Simulation summary

Calculations on a W_Hf center in monoclinic HfO2 (spin-polarized, total moment 2 μB at charge state 0 and 3 μB at charge state -1) with r²SCAN (remark: the host also self-traps holes; from an extrapolated curve; such barriers missed their lab check, and real ones can be far lower) yield a classical hole capture barrier at charge -1 from the configuration coordinate diagram of 2.26 eV and a ΔEb for h⁺ capture (Marcus), initial charge state -1 of 1.73 eV. With PW6B95-D3(BJ)//ωB97X-D3(BJ), we obtain for MoO2Br2 + NH3 → Mo(NH2O)(OH)Br2 (addition, gas phase) (remark: not checked against measurements; part of the path wasn't followed, so the barrier may be higher) a TS enthalpy at 298 K vs. separated reactants (triplet path, step 2 of 2) of 282.3 kJ/mol.